Calculated properties

Within MS-B86bl, ZrVS₃Se (Pm) (+1.5% uniaxial strain along [010]) is found to have a total magnetic moment per atom of 0.17 Bohr magnetons per atom.